Computed values

* Os$_2$S$_5$ in No. 12: DFT (LDA) (remark: doubtful) electronic density of states near the Fermi level (within about 0.2 eV) 0.388 states/eV per atom
* Bi$_2$CoO$_6$ in No. 162, +2.4% [0001] uniaxial strain: LDA+U electronic density of states near the Fermi level (within about 0.2 eV) 0.186 states/eV per atom, spin polarization near E$_F$ -94.23 %, maximum local spin moment 2.668 μB
* Ni$_2$Nb in No. 63, (001) biaxial strain, ε = +0.8%: DFT (r2SCAN) electronic density of states near the Fermi level (within about 0.2 eV) 0.605 states/eV per atom, strain energy E$_s$ 2.066 meV atom⁻¹, mean in-plane normal stress in the tension-positive convention 2.917 GPa
* InPd in No. 194: hybrid DFT (HSE06) electronic density of states near the Fermi level (within about 0.2 eV) 0.310 states/eV per atom, average electron speed at the Fermi level 10.35 10⁵ m/s
* InRh$_3$Ca$_2$ in No. 166: DFT-PBEsol electronic density of states near the Fermi level (within about 0.2 eV) 0.677 states/eV per atom, shear modulus (VRH average) 46.38 GPa, aggregate Young's modulus Y (VRH) 122.5 GPa, elastic constant C$_{11}$ 179.1 GPa, elastic constant C$_{12}$ 78.41 GPa, elastic constant C$_{13}$ 77.39 GPa
* CMo$_2$ in No. 164: DFT (r2SCAN) electronic density of states near the Fermi level (within about 0.2 eV) 0.474 states/eV per atom, average electron speed at the Fermi level 6.414 10⁵ m/s
* HfRu$_2$Ge$_2$ in No. 139: hybrid DFT (HSE06) electronic density of states near the Fermi level (within about 0.2 eV) 0.248 states/eV per atom
* GaMnGe in No. 129, -2.4% [100] uniaxial strain, lateral dimensions fixed: hybrid DFT (HSE06) electronic density of states near the Fermi level (within about 0.2 eV) 0.219 states/eV per atom, spin polarization near E$_F$ -0.07 %, maximum local spin moment 3.973 μB; vs measured: unstrained GaMnGe (Cu2Sb type, P4/nmm): ordered moment = 1.66 μB (for Mn, M(I) site)